Calculated properties

We ran CCSD(T)//ωB97X-D3(BJ) on gaseous NH (name: imidogen) (remark: a ground state's spin is unsure; spin-contaminated) and found that its adiabatic ionization energy is 13.49 eV.
We ran RPBE ΔSCF on r2SCAN+rVV10 geometries on a C atom (bonded to H and 2 N, and to 2 W of the surface) of intact adsorbed 1,2,4-triazole on bare W(110) (coverage 0.88 per nm²) (remark: its lab check passed, but had no case like this) and found that its core-level C 1s binding energy (from the Fermi level, calibrated to one measured line) is 285.97 eV.
We ran PBEsol ΔSCF on r2SCAN geometries on the mean line of the regular O atoms 3 to 5.5 Å from the metal in the amorphous HfO2 in a stack of amorphous HfO2 between W(110) electrodes (remark: one small model of the interface; the stack has a lower, rebuilt form; the oxide's binding energies are probably too high) and found that its core-level O 1s binding energy (from the Fermi level, calibrated to one measured line) is 530.87 eV.
When a free-standing 1.27 nm thick (111) film of CoSi in P213 (20 atomic layers, unlike faces with the top one Co-terminated and cut 0.71 Å above the next Si layer) is calculated with r²SCAN (remark: magnetic here, unlike the bulk, perhaps spuriously), the relaxed interlayer spacing (layers 1 and 2 from the top) is 0.479 Å, the relaxed interlayer spacing (layers 2 and 3 from the top) is 0.734 Å and the relaxed interlayer spacing (layers 3 and 4 from the top) is 0.936 Å.
We ran r2SCAN+rVV10 on the etch step *AlF + *NH + HF(g) + HF(g) → *AlF-F + *NH-H + HF(g) (HF splitting its H-F bond over AlF and NH, with a second HF as the proton's relay) on AlN(10-10) with each surface Al terminated by one F and each surface N by one H (0.93 nm² cell) (remark: not checked against measurements; a better way to the gas may need less) and found that its overall barrier (largest rise from any state to a later one, desorption included) is 2.30 eV.
When SiHI3(a) → SiI3(a) + H(a) on the Si-terminated (111) face of CoSi2 is calculated with rev-vdW-DF2 (remark: this method missed its lab check; the saddle is mainly another motion than the bond's breaking), the activation barrier from the adsorbed reactant is 0.29 eV and the energy of the transition state relative to the gas-phase reactant is -0.38 eV.
We ran r2SCAN with half a core hole on an O atom (neighbours In at 2.11 Å (which has 5 O), In at 2.30 Å (6 O), In at 2.31 Å (6 O), Zn at 2.45 Å (5 O)) in amorphous In-Zn-O with In:Zn = 1:1 (defect-free, quenched sample 2, 1 eV broadening, energy scale calibrated to ZnO's measured peak) (remark: such values missed their lab check; a learned potential made the glass) and found that its onset of the O K-edge absorption (where the cross-section reaches 0.25 Mb) is 530.56 eV, its centroid of the O K-edge absorption (over 528 to 548 eV) is 537.55 eV, its peak energy of the O K-edge absorption (1st of 2 peaks) is 533.0 eV and its peak energy of the O K-edge absorption (2nd of 2 peaks) is 537.5 eV.
When HfO2 in P21/c, No. 14 (baddeleyite structure, axes a < b < c, β = 100°, in shear on (011) along [-100], other stresses relaxed) is calculated with r²SCAN, the strain energy (at 17.5% shear strain) is 119.9 meV/atom.
We ran RPBE//rev-vdW-DF2 on the dissociation of adsorbed C2H5 into adsorbed C2H4 and H on Rh(211) and found that its activation barrier from the adsorbed reactant is 0.26 eV.
We ran harmonic transition-state theory on rev-vdW-DF2 on the TiH(CH3)Cl2* + H* -> Ti(CH3)Cl2* + H2* step on the Al-terminated Al3Ti(110) slab (remark: this method missed its lab check on barriers; the saddle is only one stage's, and another may be higher; DFT didn't follow the whole path) and found that its log10 of the forward rate constant in s⁻¹ (200 °C, per site at unit coverages) is 3.5, its log10 of the forward rate constant in s⁻¹ (300 °C, per site at unit coverages) is 5.2, its log10 of the forward rate constant in s⁻¹ (400 °C, per site at unit coverages) is 6.5 and its log10 of the backward rate constant in s⁻¹ (300 °C, per site at unit coverages) is 6.8.
We ran PBEsol on rescaled r2SCAN geometries on cleavage along a (111) plane doped with Os at Cu sites in Cu in Fm-3m, No. 225 (4.52 Os per nm² or 1 per 4 primitive cells of the plane, neutral cell, cut between atomic planes 2.06 Å apart) (remark: not checked against measurements; may be of another magnetic state) and found that its change in the rigid work of separation per Os atom (from the pure crystal's) is 0.54 eV, its peak traction (in rigid separation, estimated at r2SCAN's peak opening) is 27.4 GPa and its relative change in the peak traction (from the pure crystal's, estimated at r2SCAN's peak opening) is 15.7 %.
When a Br-for-S substitution (Br_S) in 2H-MoS2 in P63/mmc, No. 194 (with the pure elements as reservoirs) is calculated with r2SCAN+rVV10 with HSE06 band edges (remark: not checked against measurements), the formation energy with Fermi level in mid gap is 1.50 eV and the most stable charge with Fermi level in mid gap is 1 e.
When gaseous AlH(CH3)Cl (10 Pa in 100 Pa of N2) is calculated with unimolecular rate theory on CCSD(T)//PBE0-D3(BJ) (remark: the same calculation in ωB97M-V missed its lab check on main-group rates), the log10 of the total one-step unimolecular decomposition rate in s⁻¹ (100 °C) is -28.9, the log10 of the total one-step unimolecular decomposition rate in s⁻¹ (200 °C) is -19.9, the log10 of the total one-step unimolecular decomposition rate in s⁻¹ (300 °C) is -13.9, the log10 of the total one-step unimolecular decomposition rate in s⁻¹ (400 °C) is -9.7 and the temperature at which the total one-step unimolecular decomposition rate reaches 0.01 s⁻¹ is 720 °C.
When the gas-phase reaction VCl2 → VCl + Cl is calculated with a collision-limit estimate on ωB97M(2)//PBE0-D3(BJ) (remark: not checked against measurements), the log10 of an upper bound on the high-pressure rate constant in s⁻¹ (200 °C) is -35.2, the log10 of an upper bound on the high-pressure rate constant in s⁻¹ (300 °C) is -26.1 and the log10 of an upper bound on the high-pressure rate constant in s⁻¹ (400 °C) is -19.7.
When gas-phase ZrO(OH)⁺ production via e⁻ + ZrO(OH)2 → ZrO(OH)⁺ + OH + 2e⁻ is calculated with ωB97M-V//ωB97X-D3(BJ) (remark: not checked against measurements), the thermochemical threshold energy at 0 K is 11.93 eV.
When the ligand transfer F* + SiCl4 → Cl* + SiFCl3, which hands Cl to a top Hf atom (originally bonded to 6 F) on amorphous HfF4 (1.39 nm² cell) is calculated with HSE06-D3(BJ)//r2SCAN+rVV10 (remark: r2SCAN+rVV10 missed its lab check on barriers; one site of one small amorphous model), the activation barrier (from the adsorbed state) is 0.72 eV, the transition-state energy (relative to the separated reactants) is 0.15 eV, the reverse barrier (from the adsorbed products) is 0.91 eV and the overall barrier (largest rise from any state to a later one, desorption included) is 0.72 eV.
We ran B2GP-PLYP-D3(BJ)//ωB97X-D3(BJ) on gaseous EtC≡CEt (name: 3-hexyne) and found that its vertical ionization energy is 9.41 eV and its adiabatic ionization energy is 9.11 eV.
When the gas-phase reaction SiMe3(NC4H8) + HF → SiMe3F + pyrrolidine (NC4H8: pyrrolidino) is calculated with r2SCAN-D4//PBE0-D3(BJ) (remark: not checked against measurements; the barrier from the reactants' complex may be much higher), the activation enthalpy at 298 K (one step, from separated reactants) is -0.2 kJ/mol.
When Al/F co-substituted tetragonal ZrO2 of space group P42/nmc, with Al on 3.12% of cation sites and F on 1.56% of anion sites (stress-free, one quasi-random Zr31AlO63F cell) is calculated with HSE06 (remark: the same calculation in r2SCAN+rVV10 missed its lab check), the mean static permittivity (at fixed strain) is 49.0, the lowest principal static permittivity (at fixed strain) is 18.8, the middle principal static permittivity (at fixed strain) is 63.8 and the highest principal static permittivity (at fixed strain) is 64.5.
When a surface Al atom (bonded to 3 O, and to C of the adsorbate; 0.3 Å above the adsorbate-free surface's top heavy atom) beside reacted AlMe2(OiPr) (split into C4H10AlO (on Al and O) and CH3 (on Al)) on clean α-Al2O3(0001) surface (coverage 0.73 per nm²) is calculated with r2SCAN ΔSCF on r2SCAN+rVV10 geometries (remark: its lab check passed, but had no case like this; its calibration, in a metal, may not carry over; other products may be lower), the core-level Al 2p3/2 binding energy (from the vacuum level of the adsorbate-free surface, calibrated to one measured line) is 79.28 eV.
When monoclinic (P21/c) HfO2 with Sr on 6.25% of the cation sites and compensating vacancies on 3.12% of the O sites (clamped to the polar phase's (001) plane at -2% biaxial strain, in its own lowest orientation, one quasi-random Hf30Sr2O62 cell) is calculated with r2SCAN+rVV10, the mean Bader charge of Sr is 1.59 e, the mean Bader charge of Hf is 2.70 e and the mean Bader charge of O is -1.36 e.
We ran transition-state theory on HSE06-D3(BJ)//r2SCAN+rVV10 on HfCl4 adsorbed on a full inhibitor layer of ethanol (bound by EtOH + OH* → C2H5O* + H2O; 4.7 per nm²), less one molecule per cell, on amorphous Ta2O5 with 4.7 OH per nm² (1.27 nm² cell) (remark: not checked against measurements; one patch of a glass that a learned potential made; the slab has a lower form; with estimated vibrations) and found that its Arrhenius activation energy of molecular desorption (250 °C) is 1.41 eV, its log10 of the rate constant of molecular desorption in s⁻¹ (150 °C) is 0.6, its log10 of the rate constant of molecular desorption in s⁻¹ (250 °C) is 3.9 and its log10 of the rate constant of molecular desorption in s⁻¹ (350 °C) is 6.0.
When the gas-phase dissociative electron attachment e⁻ + SiF2(OtBu) → SiF(OtBu)⁻ + F is calculated with ωB97M-V//ωB97X-D3(BJ) (remark: not checked against measurements), the thermochemical threshold energy at 0 K is 4.50 eV.
When the reaction Ru(tmm)(CO)3 → Ru(tmm)(CO)2* + CO (Ru(tmm)(CO)3 = tricarbonyl(trimethylenemethane)ruthenium) at a full inhibitor layer of (dimethylamino)trimethylsilane (bound by SiMe3(NMe2) + H* → SiC3H9* + C2H7N; 3.0 per nm²), less one molecule per cell, on hydroxylated ZrO2(-111) in the monoclinic phase, with 4.5 bridging OH/nm² (1.33 nm² cell) is calculated with r2SCAN+rVV10 (remark: an unconfirmed saddle), the Bader charge of the reacting O atom at the transition state is -1.25 e, the Bader charge of the reacting Ru atom at the transition state is 0.86 e and the Bader charge of the reacting C atom at the transition state is 1.15 e.
We ran DLPNO-CCSD(T)/CBS//B3LYP-D4 plus ωB97M-V/SMD solvation with no outer waters on the complexation reaction [Sn(OH)4(H2O)2] + C2H4O2 ⇌ [Sn(C2H3O2)(OH)3(H2O)2] + H2O in aqueous medium (ligand, in any protonation state: acetate) (remark: not checked against measurements, and ωB97M-V/SMD's mean absolute error on binding constants is 8.1 log units) and found that its log10 of the equilibrium constant at 25 °C is 1.8.
We ran HSE06 on the O–O complex (O_i–O_i) in β-Ga2O3 in C2/m, No. 12 (in its lowest form at each charge) (remark: not checked against measurements) and found that its change in formation energy at a hydrostatic volume change of -1.5% (charge 0) is 310 meV, its change in formation energy at a hydrostatic volume change of +1.5% (charge 0) is -307 meV, its change in formation energy at -2% biaxial strain in the (001) plane (charge 0) is 113 meV, its change in formation energy at +2% biaxial strain in the (001) plane (charge 0) is -100 meV, its change in formation energy at -1% strain under uniaxial stress along [100] (charge 0) is -50 meV and its change in formation energy at +1% strain under uniaxial stress along [100] (charge 0) is 46 meV.
When antisite disorder in NiAl in Pm-3m (long-range order parameter 0.51, where 1 is ordered and 0 random) is calculated with r2SCAN on PBEsol geometries (remark: a cell changed shape, which a film might not allow), the density of states at the Fermi level is 0.43 states/(eV atom) and the energy above the perfect crystal is 0.240 eV/atom.
We ran rev-vdW-DF2//r2SCAN+rVV10 on an atomic Cl adsorbate on Ge(111) capped with one H per top Ge atom (coverage 0.80 per nm², reacted: HCl (with H from the surface, unbound)) (remark: not checked against measurements; other products may be lower) and found that its reactive adsorption energy from the gas (negative if exothermic) is -1.72 eV.
We ran PBEsol on GaN (wurtzite), B content 4.17% of cation sites ((0001) film at 0% biaxial strain, one quasi-random Ga46B2N48 cell, uniform polarization reversal through the layered hexagonal structure) and found that its spontaneous polarization (half the charge switched along c) is 136.1 μC/cm².
We ran HSE06 on r2SCAN geometries on an In atom (bonded to 5 O; 3.14 Å from the defect) at an O vacancy (charge +2; the missing O was bonded to 1 In, 1 Ga and 1 Zn; nearest metals In at 2.6 Å, Zn at 2.7 Å, Zn at 2.8 Å, Ga at 2.9 Å and In at 3.1 Å) in amorphous InGaZnO4 quenched at 270 K/ps (remark: such values missed their lab check, which had only other elements; a learned potential made the glass; includes a lasting rearrangement of the glass) and found that its quadrupole coupling C_Q of ¹¹⁵In is 216 MHz.
We ran PBEsol on monolayer NbOCl2 in the NbOI2 structure (relaxed from a polar start) (remark: the same calculation in r2SCAN+rVV10 missed its lab check) and found that its polar displacement of the metals along the metal-oxygen chain axis is 0.115 Å.
When an O atom (bonded to 2 In and 2 Zn; 3.03 Å from the defect) at an O vacancy (charge 0; the missing O was bonded to 2 In and 2 Zn; nearest metals Zn at 1.7 Å, In at 1.8 Å, In at 2.1 Å, Zn at 2.9 Å and Zn at 3.5 Å) in amorphous In-Zn-O with In:Zn = 1:2 is calculated with r²SCAN (remark: not checked against measurements; a learned potential made the glass; it may ionize in a larger cell; with the core hole its sign may differ), the initial-state O 1s binding-energy shift (relative to its element's mean in the defect-free film) is 0.22 eV and the initial-state O 1s binding-energy shift (relative to the same atom without the defect) is 0.15 eV.